Compound	Case	Theory	Result
aqueous [AgI3]²⁻	trigonal planar, singlet	ωB97M-V/SMD//B3LYP-D4 with no outer waters	IAO net charge q(Ag) 0.48 e; IAO atomic charge averaged over the I ligands -0.83 e
aqueous [Ag(NH3)4]⁺	tetrahedral, singlet	ωB97M-V/SMD//B3LYP-D4 with no outer waters	IAO net charge q(Ag) 0.67 e; average IAO charge per NH3 ligand 0.08 e; maximum hydrogen IAO charge 0.320 e
[Ag(CN)₂]⁻ dissolved in water	linear, singlet, ligand bound by 2 C; ligand, in any protonation state: cyanide	ωB97M-V/SMD//B3LYP-D4 with no outer waters	IAO net charge q(Ag) 0.54 e; mean IAO group charge of a coordinated CN unit -0.77 e